Computed values

When the Co–W antisite pair in χ-WCo<sub>3</sub> (charge: 0) is calculated with r²SCAN, the energy cost of swapping two nearby atoms is 1.74 eV.
When a dilute Mg solute on V's site in V3S (P42/nbc) is calculated with r²SCAN (remark: with a chemical potential of 0.0 eV for the replaced atom), the solution enthalpy referenced to the pure solute element is 1.48 eV.
We ran HSE on BaMgCoF<sub>6</sub>(1 1 1) (#15) (F-terminated, with Ba beneath, from the bulk band edges) and found that its IP is 6.20 eV.
When Co<sub>Zn</sub> in wurtzite zinc monoxide is calculated with r2SCAN with HSE06 band edges (remark: further charges may be stable), the unpaired-spin count for q = +1 is 4 and the unpaired-spin count for q = 0 is 3.
We ran r2SCAN+rVV10 with HSE06 band edges on Cr on Cu's site in CaYCuTeSe2 (Cmcm) (in the growth that favours it most) (remark: further charges may be stable) and found that its formation energy for E<sub>F</sub> in the middle of the band gap is 1.40 eV.
When neutral V<sub>Al</sub> in eta2-CuAl (site 2d at 0 0.5 0.5, Al-rich) is calculated with r²SCAN, the E<sub>form</sub> is 1.08 eV.
We ran r²SCAN on Zn<sub>2</sub>GeAs<sub>4</sub>(1 0 0) (#62) (As-terminated, with Zn<sub>2</sub>GeAs beneath) and found that its surface energy γ is 0.56 J/m².
We ran r2SCAN with HSE06 band edges on Si<sub>i</sub> in Al<sub>4</sub>SiO<sub>8</sub> (#12) and found that its E(4+/2+) - E<sub>VBM</sub> is 2.95 eV, its E<sub>CBM</sub> - E(4+/2+) is 3.68 eV, its E(2+/0) - E<sub>VBM</sub> is 4.24 eV, its E<sub>CBM</sub> - E(2+/0) is 2.39 eV, its E(0/−) - E<sub>VBM</sub> is 5.85 eV and its E<sub>CBM</sub> - E(0/−) is 0.78 eV.
When ordered AgSn<sub>0.5</sub>Si<sub>0.5</sub>Te<sub>2</sub>(1 1 0) (#42) (Te-terminated, with Te and Ag<sub>2</sub>SnSi beneath, from the bulk band edges) is calculated with HSE, the IP is 5.11 eV.
When Mn migration by the interstitial mechanism in BN (zinc-blende, charge +2, unpaired electrons: 1) is calculated with RPA+ on r2SCAN's orbitals (remark: If the spin changes on the way, to 3 unpaired electrons, the barrier in r2SCAN could be as low as 2.72 eV; If the spin changes on the way, to 3 unpaired electrons, the barrier in HSE06 could be as low as 2.59 eV; this method missed its lab check), the E<sub>m</sub> (3D) is 2.80 eV.
When Na on In's site in ZnInGaO4 (R3m) (in the growth that favours it most) is calculated with r2SCAN with HSE06 band edges (remark: further charges may be stable), the formation energy for E<sub>F</sub> in the middle of the band gap is 3.01 eV.
When neutral V<sub>Ga</sub> in GaAlO<sub>3</sub> (#155) (Ga-rich) is calculated with r²SCAN, the E<sub>form</sub> is 9.70 eV.
When W<sub>3</sub>Al<sub>8</sub>(3 1 -2) (#12) (W<sub>3</sub>Al<sub>8</sub>-terminated, with W<sub>3</sub>Al<sub>8</sub> beneath) is calculated with r²SCAN, the tensile surface stress τ averaged over in-plane directions is 3.8 N/m.
When Mg<sub>i</sub> in Cs<sub>4</sub>Mg<sub>3</sub>H<sub>10</sub> (#64) is calculated with r2SCAN with HSE06 band edges (remark: further charges may be stable), the ZPL energy for hole capture by the +1 charge state is 2.61 eV, the reorganisation energy λ for hole capture by a centre of charge +1 is 1.62 eV, the average phonon energy for hole capture in charge state +1 is 78 meV, the classical activation energy for non-radiative capture of a hole by the defect with charge +1 is 0.15 eV, the photoluminescence peak energy for radiative recombination of a valence-band hole with the defect in charge state +1 is 0.99 eV and the emission FWHM at 300 K for hole capture in charge state +1 is 0.88 eV.
We ran r²SCAN on the (1 1 0) surface plane of WO<sub>3</sub> (tungstia) (#60) (terminated by WO<sub>0.5</sub> (out of WO), with 0.5 O (out of WO) and 2 O beneath) and found that its surface energy γ is 0.57 J/m².
When the H<sub>i</sub>-Al<sub>Si</sub> complex in Si<sub>2</sub>N<sub>2</sub>O (disilicon dinitride oxide) (#36) is calculated with r²SCAN, the E(0/2−) - E<sub>VBM</sub> is 4.04 eV.
We ran r2SCAN with HSE06 band edges on Cl on O's site in NaPO3 (P-1) (site 2i at 0.13 0.73 0.51, in the growth that favours it most) and found that its formation energy for E<sub>F</sub> in the middle of the band gap is 1.70 eV.
We ran r2SCAN with HSE06 band edges on O vacancy in columbite-type MgV2O6 (Pbcn) (site 8d at 0.08 0.12 0.6, in the growth that favours it most) (remark: further charges may be stable) and found that its formation energy for E<sub>F</sub> in the middle of the band gap is 0.51 eV.
We ran r2SCAN with HSE06 band edges on interstitial H in Sc11Nb3O24 (P1) (in the growth that favours it most) and found that its formation energy for E<sub>F</sub> in the middle of the band gap is 0.33 eV.
When a statistically disordered mixed crystal of CaLu<sub>0.75</sub>Al<sub>1.25</sub>O<sub>4</sub> (#62) is calculated with r²SCAN, the E<sub>form</sub> is -3.35 eV per atom.
We ran r²SCAN on orthorhombic indium orthovanadate and found that its energy above the hull (EAH) is 0.0 meV per atom, its E<sub>coh</sub> is 5.35 eV per atom and its calculated density is 4.69 g cm⁻³. Measurements on InVO4 (phase not stated) find a density of 4.61 g/cm³ (crystalline phase).
We ran r²SCAN on a neutral Ca vacancy in SrCa6Ir (C2/c) (site 8f at 0.15 0.07 0.54, Ca-rich) (remark: ends as Sr on Ca's site beside a vacancy of Sr) and found that its unrelaxed defect formation energy is 1.92 eV and its variation of the total magnetic moment is 0.3 μB.
We ran HSE on Ir<sub>Hf</sub> in ferroelectric orthorhombic hafnium(IV) oxide and found that its ZPL (e⁻ capture at q = 0) is 3.56 eV, its lattice reorganization energy λ (e⁻ capture, initial q = 0) is 0.99 eV, its average phonon energy ⟨ħω⟩ for electron trapping at a defect of charge 0 is 72 meV, its lower bound on the electron–phonon coupling strength (Huang–Rhys S) for electron capture at defect charge 0 is 13.7, its classical NMP barrier (e⁻ capture, initial charge state 0) is 1.69 eV and its emission peak energy for radiative electron capture in charge state 0 is 2.58 eV.
We ran r2SCAN+rVV10 on Ba<sub>3</sub>YScS<sub>6</sub>(12-32) (#167) (terminated by YS (out of Y<sub>2</sub>S<sub>3</sub>), with S beneath) and found that its perpendicular relaxation of the outermost yttrium atoms away from the slab's central plane is -0.29 Å and its perpendicular relaxation of the outermost sulfur atoms away from the slab's central plane is -0.14 Å.
We ran r2SCAN with HSE06 band edges on V<sub>Mo</sub> in In<sub>2</sub>MoO<sub>6</sub> (#136) (remark: further charges may be stable) and found that its E(0/5−) - E<sub>VBM</sub> is 1.58 eV, its E<sub>CBM</sub> - E(0/5−) is 0.74 eV, its E(5−/6−) - E<sub>VBM</sub> is 1.92 eV and its E<sub>CBM</sub> - E(5−/6−) is 0.39 eV.
When wurtz-stannite AgCd<sub>2</sub>GaSe<sub>4</sub>(1 1 0) (Ag-terminated, with Se beneath) is calculated with r2SCAN+rVV10, the perpendicular relaxation of the outermost silver atoms away from the slab's central plane is -0.67 Å.
When the (0 0 1) surface plane of NbN (niobium(III) nitride) (#109) (N-terminated, with Nb beneath and, on the other side, Nb-terminated, with N beneath) is calculated with r²SCAN, the surface energy γ̄ (mean of top and bottom surfaces) is 2.64 J/m² and the mean direction-averaged surface stress (tensile positive) is 4.5 N/m.
When the (110) surface of CoF2 (Fm-3m) (ending in CoF2 over CoF2) is calculated with r2SCAN+U, the surface energy γ is 0.79 J/m².
When MnNbTe<sub>5</sub> (#11) is calculated with r2SCAN+rVV10, the net magnetic moment of the monolayer is 3.79 μB per formula unit, the monolayer thickness excluding van der Waals radii is 8.34 Å, the monolayer strain on release from the crystal is -0.7 %, the basal spacing of the crystal is 9.06 Å and the d<sub>min</sub> (interlayer, atom to atom) is 3.77 Å.
When Ca<sub>6</sub>HfO<sub>8</sub>(2 1 0) (#225) (O-terminated, with Ca<sub>2</sub>HfO<sub>2</sub> beneath, from the bulk band edges) is calculated with HSE, the IP is 6.05 eV.
When P<sub>S</sub> in NaErS<sub>2</sub> (#166) (in the growth that favours it most) is calculated with r2SCAN with HSE06 band edges, the formation energy for E<sub>F</sub> in the middle of the band gap is 1.20 eV.
When neutral V<sub>S</sub> in LaY<sub>3</sub>S<sub>6</sub> (#11) (site 2e at 0.8 0.25 0.25, S-rich) is calculated with r²SCAN, the E<sub>form</sub> is 3.27 eV.